Computed values

manganese mercury sulfide (MnHg2S3) in I-4m2 was studied in PET-OMat-S+D3(BJ) (machine-learned potential), where its shear modulus (VRH average) equals 11.69 GPa and its Hill-averaged Young's modulus equals 32.84 GPa. Within MACE-MPA-0 (machine-learned potential), lead scandium niobate (Pb2ScNbO6) in Amm2 is found to have a shear modulus (VRH average) of 44.28 GPa, a Hill-averaged Young's modulus of 114.6 GPa, a ν_VRH of 0.294, a longitudinal sound speed in the polycrystalline material of 4.528 km/s, a polycrystalline shear wave velocity of 2.446 km/s and a Debye temperature (elastic) of 333.0 K. copper zinc oxide (CuZnO2) in P3m1 was studied in SevenNet-l3i5 (machine-learned potential), where its shear modulus (VRH average) equals 14.92 GPa, its Hill-averaged Young's modulus equals 42.82 GPa, its total-energy difference E − E_R3m equals -4.40 meV/atom, its ν_VRH equals 0.435, its longitudinal sound speed in the polycrystalline material equals 4.836 km/s and its polycrystalline shear wave velocity equals 1.642 km/s. Within Stillinger-Weber (force field), Cd3HgS3Se in P3m1 is found to have a shear modulus (VRH average) of 34.14 GPa, a Hill-averaged Young's modulus of 86.28 GPa, a C11 of 108.6 GPa, a C12 of 38.78 GPa, a C13 of 34.84 GPa and a C33 of 113.2 GPa. nickel(III) phosphate (NiPO4) in P3121 was studied in MACE-MPA-0 (machine-learned potential), where its shear modulus (VRH average) equals 17.32 GPa, its Hill-averaged Young's modulus equals 42.49 GPa, its C11 equals 48.52 GPa, its C12 equals 19.06 GPa, its C13 equals 15.47 GPa and its C33 equals 38.60 GPa. Within MACE-MPA-0 (machine-learned potential), AlN in P63/mmc (started as NiAs type) is found to have a shear modulus (VRH average) of 232.0 GPa, a Hill-averaged Young's modulus of 542.9 GPa, a relative energy vs. the sphalerite-type polymorph of 264.7 meV/atom, a ν_VRH of 0.170, a longitudinal sound speed in the polycrystalline material of 12.01 km/s and a polycrystalline shear wave velocity of 7.572 km/s. In the lab, AlN (P63mc) shows a shear modulus of 137 GPa (ceramic, 298 K, hot-pressed), a Young's modulus of 345 GPa (bulk value) and a longitudinal speed of sound of 10400 m/s (single crystal, thickness extensional mode). In the lab, AlN (hexagonal, P63mc) shows a Poisson's ratio of 0.25 (ceramic). In the lab, AlN (wurtzite, P63mc) shows a transverse speed of sound of 6333 m/s, or 6.333 km/s. Within r²SCAN, zinc-blende GaSb in F-43m is found to have a shear modulus (VRH average) of 31.86 GPa, a Hill-averaged Young's modulus of 79.42 GPa, a C11 of 83.46 GPa, a C12 of 36.54 GPa and a C44 of 39.10 GPa. In experiments on it, the shear modulus is 34 GPa (polycrystal, 298 K), the Young's modulus is 88 GPa (zincblende, isotropic polycrystal average), the C11 is 88.5 GPa (single crystal, 298 K, adiabatic), the C12 is 40.3 GPa (cubic) and the C44 is 43.3 GPa (single crystal, 298 K, adiabatic). indium gallium aluminum sulfide (In2GaAlS6) in P-6m2 was studied in MACE-MPA-0+D3(BJ) (machine-learned potential), where its shear modulus (VRH average) equals 32.08 GPa, its Hill-averaged Young's modulus equals 86.17 GPa, its C11 equals 129.7 GPa, its C12 equals 90.61 GPa, its C13 equals 53.32 GPa and its C33 equals 168.9 GPa. barium calcium titanium oxide (Ba2CaTi3O9) in Amm2 was studied in rigid-ion Morse (force field) (remark: doubtful), where its shear modulus (VRH average) equals 88.72 GPa, its Hill-averaged Young's modulus equals 226.0 GPa, its ν_VRH equals 0.274, its longitudinal sound speed in the polycrystalline material equals 7.262 km/s, its polycrystalline shear wave velocity equals 4.054 km/s and its Debye temperature (elastic) equals 581.3 K. magnesium metasilicate (MgSiO3) in R32 was studied in GGA-PBE, where its shear modulus (VRH average) equals 121.2 GPa, its Hill-averaged Young's modulus equals 303.1 GPa, its C11 equals 358.1 GPa, its C12 equals 144.1 GPa and its C13 equals 95.66 GPa. Measurements on MgSiO3 (bridgmanite, Pnma) find a shear modulus of 184.2 GPa. Measurements on MgSiO3 (phase not stated) find a Young's modulus of 90 GPa (ceramic). Within PET-OMat-S (machine-learned potential), Ge3Hf3N8 in P-6 is found to have a shear modulus (VRH average) of 35.31 GPa, a Hill-averaged Young's modulus of 97.73 GPa, a C11 of 188.5 GPa, a C12 of 128.9 GPa, a C13 of 91.61 GPa and a C33 of 262.8 GPa. Within MACE-MPA-0 (machine-learned potential), Ge4S2SeTe in C2/m is found to have a shear modulus (VRH average) of 30.75 GPa, a Hill-averaged Young's modulus of 78.54 GPa, a ν_VRH of 0.277, a longitudinal sound speed in the polycrystalline material of 4.385 km/s, a polycrystalline shear wave velocity of 2.434 km/s and a Debye temperature (elastic) of 286.1 K.